Compound; Space group; System; measured; Theory; Remark; Computed E_gap [eV]
Sr₃CoC₃P₂N; Pm, no. 6; -; -; SCAN0; -; 1.5
AlVTa₂O₈; I4̄, no. 82; -; -; HSE06; -; 3.1
C₈H₂₆Al₂N₄; P1̄, no. 2; under an applied pressure of 4.5 GPa; -; GW (G₀W₀@PBE); -; 5.9
Y3ScPt4Ag4; Cm; +2.4% uniaxial strain along [100]; -; r2SCAN+SOC; -; 0.0
Ba₃Tb₂O₅Cl₂; I4/mmm, no. 139; ε_biax = +1.2% in the (110) plane; -; HSEsol; doubtful: the k-points may have missed a band edge, or a crossing of bands; 3.4
ordered Cs₀.₅Rb₀.₅PbBr₃; P4/mmm, no. 123; [110], [001] shear strain component = +1.2%; -; LDA; -; 1.5
Fe₆AlGe; P6̄m2, no. 187; ferromagnetic (0001) sheets with alternating magnetization; -; PBEsol; -; 0.0
ordered Mg₀.₇₅Zn₀.₂₅Se₀.₂₅Te₀.₇₅; P3m1, no. 156; -; -; HSE06; -; 2.4
ordered GaTe₀.₅S₀.₅; P3̄m1, no. 164; P3̄m1 configuration, 17% heteroatomic pairs; -; evGW0@r2SCAN; -; 1.1
keatite (SiO2); P43212; +3.6% shear strain between [001] and [110]; unstrained SiO2 (α-quartz, P3121): band gap = 8.9 eV; HSE06; -; 7.5
Ba₅Hf₄O₁₃; I4/mmm, no. 139; uniaxially strained by +2% along [001], zero transverse strain; -; HSE06; -; 5.1
YAuSnS₃; Cmcm, no. 63; -; -; HSE06; -; 1.4
HfTi₄N; C2/c, no. 15; ε_biax = +1.2% in the (010) plane; -; r2SCAN; -; 0.0
TaRu; Imma, no. 74; -; -; r2SCAN; -; 0.0
ordered In₀.₅Ga₀.₅P₀.₅Sb₀.₅; R3m, no. 160; +3% axial strain in the [112̄0] direction; -; HSE06; -; 0.0
Bi₃SbSeTe₅; R3m, no. 160; ε_biax = +1% in the (0001) plane; -; mBEEF; -; 0.5